Computed values

Formula; System; Theory; Remark; Result
a-InGaZnO4 cooled at a rate of 3 × 10¹² K/s; "O atom (bonded to 1 In, 1 Ga and 2 Zn; 3.29 Å from the defect) at an O vacancy holding one H (charge -1; as H on metal; the missing O was bonded to 1 In, 1 Ga and 2 Zn; nearest metals Ga at 1.2 Å, Ga at 1.7 Å, Ga at 2.8 Å, Zn at 3.0 Å and In at 3.3 Å)"; r²SCAN; "not checked against measurements; a learned potential made the glass; it may ionize in a larger cell; metals trap two of the electrons, and in HSE06 such forms are almost never as stable as charge +1; without the cell's charged background, about 0.2 eV higher per unit of positive charge; with the core hole its sign may differ"; "initial-state O 1s binding-energy shift (relative to its element's mean in the defect-free film) 0.10 eV; initial-state O 1s binding-energy shift (relative to the same atom without the defect) -0.21 eV"
amorphous mixed oxide of indium, gallium and zinc in the atomic proportions 1:1:4; "O atom (bonded to 1 In, 1 Ga and 2 Zn; 3.45 Å from the defect) at interstitial H (charge -1; as H on metal; nearest metals Ga at 1.5 Å, Ga at 2.3 Å, Zn at 2.5 Å, Zn at 3.0 Å and Ga at 3.1 Å)"; r²SCAN; "not checked against measurements; a learned potential made the glass; usually not the lowest form at this charge; without the cell's charged background, about 0.2 eV higher per unit of positive charge; with the core hole its sign may differ"; "initial-state O 1s binding-energy shift (relative to its element's mean in the defect-free film) -0.16 eV; initial-state O 1s binding-energy shift (relative to the same atom without the defect) -0.19 eV"
a-In2O3; "O atom (bonded to 4 In; 2.53 Å from the defect) at an O vacancy (charge 0; the missing O was bonded to 4 In; nearest metals In at 2.0 Å, In at 2.0 Å, In at 2.4 Å, In at 2.7 Å and In at 4.0 Å)"; r²SCAN; "not checked against measurements; a learned potential made the glass; it may ionize in a larger cell; with the core hole its sign may differ"; "initial-state O 1s binding-energy shift (relative to its element's mean in the defect-free film) 0.42 eV; initial-state O 1s binding-energy shift (relative to the same atom without the defect) 0.24 eV"
amorphous mixed oxide of indium, gallium and zinc in the atomic proportions 3:1:2; O atom (neighbours Zn at 1.95 Å (which has 4 O), Zn at 2.07 Å (4 O), In at 2.18 Å (5 O), In at 2.22 Å (5 O)), defect-free, quenched sample 6; r²SCAN; "not checked against measurements; a learned potential made the glass"; initial-state O 1s binding-energy shift (relative to its element's mean in the defect-free film) 0.35 eV
amorphous mixed oxide of indium, gallium and zinc in the atomic proportions 1:3:2; "O atom (bonded to 2 Ga and 1 Zn; 2.87 Å from the defect) at an O vacancy holding one H (charge +1; as H on metal; the missing O was bonded to 1 In, 1 Ga and 2 Zn; nearest metals Ga at 1.7 Å, Zn at 2.1 Å, Zn at 2.3 Å, In at 2.8 Å and Ga at 3.5 Å)"; r²SCAN; "not checked against measurements; a learned potential made the glass; without the cell's charged background, about 0.2 eV higher per unit of positive charge; with the core hole its sign may differ"; "initial-state O 1s binding-energy shift (relative to its element's mean in the defect-free film) 0.15 eV; initial-state O 1s binding-energy shift (relative to the same atom without the defect) -0.07 eV"
a-In-Zn-O (cation ratio In:Zn = 1:2); "O atom (bonded to 1 In and 3 Zn; 3.23 Å from the defect) at an O vacancy (charge 0; the missing O was bonded to 1 In and 3 Zn; nearest metals In at 1.3 Å, Zn at 1.7 Å, Zn at 2.4 Å, Zn at 2.6 Å and Zn at 3.5 Å)"; r²SCAN; "not checked against measurements; a learned potential made the glass; with the core hole its sign may differ"; "initial-state O 1s binding-energy shift (relative to its element's mean in the defect-free film) -0.01 eV; initial-state O 1s binding-energy shift (relative to the same atom without the defect) -0.03 eV"
amorphous In-Zn oxide (In:Zn = 1:3); "O atom (bonded to 2 In and 1 Zn; 2.82 Å from the defect) at an O vacancy (charge 0; the missing O was bonded to 4 Zn; nearest metals Zn at 1.5 Å, Zn at 1.9 Å, Zn at 2.2 Å, Zn at 2.3 Å and Zn at 3.3 Å)"; r²SCAN; "not checked against measurements; a learned potential made the glass; includes a lasting rearrangement of the glass; with the core hole its sign may differ"; "initial-state O 1s binding-energy shift (relative to its element's mean in the defect-free film) -0.20 eV; initial-state O 1s binding-energy shift (relative to the same atom without the defect) 0.10 eV"
amorphous mixed oxide of indium, gallium and zinc in the atomic proportions 10:1:1; "O atom (bonded to 3 In and 1 Zn; 2.55 Å from the defect) at interstitial H (charge -1; as H on metal; nearest metals In at 2.0 Å, In at 2.0 Å, In at 2.5 Å, In at 3.0 Å and Zn at 3.1 Å)"; r²SCAN; "not checked against measurements; a learned potential made the glass; usually not the lowest form at this charge; without the cell's charged background, about 0.2 eV higher per unit of positive charge; with the core hole its sign may differ"; "initial-state O 1s binding-energy shift (relative to its element's mean in the defect-free film) -0.30 eV; initial-state O 1s binding-energy shift (relative to the same atom without the defect) -0.25 eV"
a-In-Ga-O (cation ratio In:Ga = 1:1); "O atom (bonded to 1 In and 2 Ga; 3.63 Å from the defect) at interstitial H (charge -1; as H on metal; nearest metals In at 1.8 Å, Ga at 2.7 Å, In at 2.8 Å, Ga at 2.9 Å and Ga at 3.1 Å)"; r²SCAN; "not checked against measurements; a learned potential made the glass; usually not the lowest form at this charge; without the cell's charged background, about 0.2 eV higher per unit of positive charge; with the core hole its sign may differ"; "initial-state O 1s binding-energy shift (relative to its element's mean in the defect-free film) 0.25 eV; initial-state O 1s binding-energy shift (relative to the same atom without the defect) -0.06 eV"
a-Ga2O3; "O atom (bonded to 3 Ga; 3.88 Å from the defect) at interstitial H (charge -1; as H on metal; nearest metals Ga at 1.6 Å, Ga at 2.5 Å, Ga at 2.6 Å, Ga at 2.8 Å and Ga at 3.7 Å)"; r²SCAN; "not checked against measurements; a learned potential made the glass; usually not the lowest form at this charge; includes a lasting rearrangement of the glass; without the cell's charged background, about 0.2 eV higher per unit of positive charge; with the core hole its sign may differ"; "initial-state O 1s binding-energy shift (relative to its element's mean in the defect-free film) 0.43 eV; initial-state O 1s binding-energy shift (relative to the same atom without the defect) 0.00 eV"
amorphous mixed oxide of indium, gallium and zinc in the atomic proportions 1:2:1; "O atom (bonded to 3 In and 1 Zn; 2.69 Å from the defect) at interstitial H (charge -1; as a hydroxyl; nearest metals Ga at 2.3 Å, In at 2.5 Å, Ga at 2.6 Å, In at 2.8 Å and Ga at 2.9 Å)"; r²SCAN; "not checked against measurements; a learned potential made the glass; it may ionize in a larger cell; metals trap two of the electrons, and in HSE06 such forms are almost never as stable as charge +1; includes a lasting rearrangement of the glass; without the cell's charged background, about 0.2 eV higher per unit of positive charge; with the core hole its sign may differ"; "initial-state O 1s binding-energy shift (relative to its element's mean in the defect-free film) 0.08 eV; initial-state O 1s binding-energy shift (relative to the same atom without the defect) -0.18 eV"
a-Ga-Zn-O (cation ratio Ga:Zn = 2:1); "O atom (bonded to 3 Ga; 3.95 Å from the defect) at interstitial H (charge -1; as a hydroxyl; nearest metals Zn at 2.6 Å, Zn at 2.6 Å, Zn at 2.6 Å, Zn at 2.7 Å and Zn at 2.7 Å)"; r²SCAN; "not checked against measurements; a learned potential made the glass; metals trap two of the electrons, and in HSE06 such forms are almost never as stable as charge +1; includes a lasting rearrangement of the glass; without the cell's charged background, about 0.2 eV higher per unit of positive charge; with the core hole its sign may differ"; "initial-state O 1s binding-energy shift (relative to its element's mean in the defect-free film) -0.49 eV; initial-state O 1s binding-energy shift (relative to the same atom without the defect) 0.14 eV"
amorphous mixed oxide of indium, gallium and zinc in the atomic proportions 2:1:1; "O atom (bonded to 1 In, 1 Ga and 1 Zn; 3.04 Å from the defect) at an O vacancy holding one H (charge +1; as H on metal; the missing O was bonded to 1 Ga and 2 Zn; nearest metals Ga at 1.9 Å, Zn at 2.0 Å, Zn at 2.8 Å, Zn at 3.0 Å and Zn at 3.3 Å)"; r²SCAN; "not checked against measurements; a learned potential made the glass; without the cell's charged background, about 0.2 eV higher per unit of positive charge; with the core hole its sign may differ"; "initial-state O 1s binding-energy shift (relative to its element's mean in the defect-free film) -0.10 eV; initial-state O 1s binding-energy shift (relative to the same atom without the defect) 0.17 eV"
amorphous mixed oxide of indium, gallium and zinc in the atomic proportions 2:3:1; "O atom (bonded to 1 In, 1 Ga and 1 Zn; 3.28 Å from the defect) at an O vacancy holding one H (charge -1; as H on metal; the missing O was bonded to 1 In, 2 Ga and 1 Zn; nearest metals Zn at 1.5 Å, Ga at 1.8 Å, Ga at 2.1 Å, Zn at 2.6 Å and In at 3.6 Å)"; r²SCAN; "not checked against measurements; a learned potential made the glass; metals trap two of the electrons, and in HSE06 such forms are almost never as stable as charge +1; without the cell's charged background, about 0.2 eV higher per unit of positive charge; with the core hole its sign may differ"; "initial-state O 1s binding-energy shift (relative to its element's mean in the defect-free film) -0.09 eV; initial-state O 1s binding-energy shift (relative to the same atom without the defect) -0.26 eV"
amorphous mixed oxide of indium, gallium and zinc in the atomic proportions 4:2:3; "O atom (bonded to 4 In; 3.95 Å from the defect) at interstitial H (charge +1; as a hydroxyl; nearest metals Zn at 2.4 Å, Zn at 2.5 Å, Ga at 2.6 Å, In at 2.7 Å and In at 2.8 Å)"; r²SCAN; "not checked against measurements; a learned potential made the glass; without the cell's charged background, about 0.2 eV higher per unit of positive charge; with the core hole its sign may differ"; "initial-state O 1s binding-energy shift (relative to its element's mean in the defect-free film) 0.11 eV; initial-state O 1s binding-energy shift (relative to the same atom without the defect) 0.08 eV"
amorphous mixed oxide of indium, gallium and zinc in the atomic proportions 2:1:2; "O atom (bonded to 1 In, 1 Ga and 1 Zn; 3.47 Å from the defect) at interstitial H (charge -1; as a hydroxyl; nearest metals Zn at 2.3 Å, Ga at 2.5 Å, Ga at 2.5 Å, Zn at 2.6 Å and Zn at 2.8 Å)"; r²SCAN; "not checked against measurements; a learned potential made the glass; metals trap two of the electrons, and in HSE06 such forms are almost never as stable as charge +1; without the cell's charged background, about 0.2 eV higher per unit of positive charge; with the core hole its sign may differ"; "initial-state O 1s binding-energy shift (relative to its element's mean in the defect-free film) 0.20 eV; initial-state O 1s binding-energy shift (relative to the same atom without the defect) 0.13 eV"